Computed values

Crystal; Symmetry; Method; Formation energy from the elements [eV per atom]
Ba2NbSnO6; P4/mmm; MACE-MPA-0 (machine-learned potential); -2.61
BaCuRuAs₂; #119; r2SCAN meta-GGA; -0.62
CuWN2; P63/mmc; PET-OMat-S (machine-learned potential); 0.06
LaYIn₂O₆; #123; SevenNet-0 (machine-learned potential); -2.09